DFT results

r2SCAN+rVV10 predicts that an M-phase (P21/c) ZrO2 (100) film with 6 layers of metal ions and vacuum on both sides (O adatoms bound as peroxide, 1 per 28 Å² on each surface) (remark: not checked against measurements; rough) has an energy of a triplet state above the singlet of 4.0 eV.